Calculated properties

Compound, Symmetry, Functional, Remark, "E_mix (ref. NaCa2AgBr6 and NaBa2AgBr6, both R3) [meV atom⁻¹]"
AgBaBr6CaNa, "R3, no. 146", DFT-r2SCAN, doubtful: the cell and its end members may not have kept one structure, 6.179